{"compound": "B19 MoRh", "method": "r2SCAN meta-GGA", "calculated band gap [eV]": 0.00, "experiment": "MoRh (phase not stated): band gap = 0 eV (a metal, no gap)"}
{"compound": "MgRhIn₄", "space_group": "No. 140", "method": "r2SCAN meta-GGA", "spread of the superconducting gap over the Fermi surface in r2SCAN, with any correction for spin-orbit coupling [%]": 66, "London penetration depth without defects [nm]": 58, "coherence length without defects in r2SCAN, with any correction for spin-orbit coupling [nm]": 293, "product of λ and the phonons' mean square energy in r2SCAN, with any correction for spin-orbit coupling [meV²]": 81, "logarithmic mean energy of the phonons that couple in r2SCAN, with any correction for spin-orbit coupling [meV]": 8.8}
{"compound": "AgHgF6", "space_group": "P-1", "method": "r2SCAN meta-GGA", "net magnetic moment [μB/atom]": 0.00}
{"compound": "Ag₂MgGeS₄", "space_group": "No. 82", "method": "r2SCAN meta-GGA", "net magnetic moment [μB/atom]": 0.00}
{"compound": "CaGe₂O₅", "space_group": "No. 2", "system": "(110) facet", "method": "r2SCAN meta-GGA", "surface energy [J/m2]": 0.68}
{"compound": "calcium ferrite-type CaAl2O4", "space_group": "Pnma", "method": "r2SCAN meta-GGA", "density [g/cm³]": 3.99, "energy above competing phases [meV/atom]": 32, "cohesive energy [eV/atom]": 6.24, "experiment": "CaAl2O4 (monoclinic, P21/c): density = 2.98 g/cm³ (298 K)"}
{"compound": "Li₄OsO₅", "space_group": "No. 87", "method": "r2SCAN meta-GGA", "density [g/cm³]": 5.78, "energy above competing phases [meV/atom]": 17, "cohesive energy [eV/atom]": 4.68}
{"compound": "Cu₂AlS₃", "space_group": "No. 9", "method": "r2SCAN+rVV10", "bulk modulus [GPa]": 90}
{"compound": "Sc₂SeS₂", "space_group": "No. 71", "method": "Boltzmann equation in the hybrid HSE06", "share of the lattice thermal conductivity that is tunnelling between modes at 300 K by the Boltzmann equation in HSE06 [%]": 1.56, "ratio of the lattice thermal conductivity in HSE06 at 300 K in the best direction to that in the worst": 1.79, "lattice thermal conductivity in HSE06 at 300 K in the worst direction [W/(m K)]": 6.95, "mean width of the phonons, as a share of their frequency, in HSE06 at 300 K [%]": 1.6, "mean lattice thermal conductivity at 300 K by the Boltzmann equation in HSE06 [W/(m K)]": 9.64}
{"compound": "ordered Hf₀.₇₅Zr₀.₂₅", "space_group": "No. 194", "method": "Meep, on r2SCAN", "contrast of the mask's dense lines [%]": 92.8, "mask's difference in best focus between two pitches [nm]": 10.4}
{"compound": "alumotantite (aluminium tantalate)", "method": "r2SCANh", "formation energy [eV/atom]": -3.23}
{"compound": "Mg₂In₂S₅", "space_group": "No. 164", "method": "DD-RSH-CAM with spin-orbit coupling", "calculated band gap [eV]": 2.67}
{"compound": "pyroxene-type BiGaO₃", "method": "r2SCAN+rVV10", "density [g/cm³]": 7.93, "energy above competing phases [meV/atom]": 16, "cohesive energy [eV/atom]": 4.57}
{"compound": "ordered Hg₀.₇₅Cd₀.₂₅Te", "space_group": "No. 215", "system": "temperature: 300, mass of: Cd, mass: 200.6", "method": "Boltzmann equation in r2SCAN, with Cd's mass set to 200.6", "mean width of the phonons, as a share of their frequency, at 300 K by the Boltzmann equation in r2SCAN, with one element's mass changed [%]": 5.19, "share of the lattice thermal conductivity that is tunnelling between modes at 300 K by the Boltzmann equation in r2SCAN, with one element's mass changed [%]": 8.51, "share of the heat-carrying phonons' scattering that is by four-phonon collisions at 300 K by the Boltzmann equation in r2SCAN, with one element's mass changed [%]": 49.9, "free path beyond which half of the heat is carried at 300 K by the Boltzmann equation in r2SCAN, with one element's mass changed [nm]": 21.6}
{"compound": "SbTeS", "space_group": "No. 12", "method": "HSE06, intrinsic part, bands filled at 300 K", "spin Hall conductivity in HSE06 [ħ/e S/cm]": -2, "spin Hall conductivity in HSE06 with the spin along its own flow [ħ/e S/cm]": 4}
{"compound": "Hf4Zr3N8", "space_group": "C2/m", "system": "(20-1) surface", "method": "r2SCAN meta-GGA", "surface energy [J/m2]": 1.53}